formula & space group & method & remark & Ag$_3$AsO$_4$–Ag$_3$SbO$_4$ mixing energy (P-43n endmembers as reference) [meV per atom] \\
\hline
Ag$_6$SbAsO$_8$ & P23 & PBEsol+D3(BJ) & doubtful: it includes the strain energy of another functional's geometry & 4.634 \\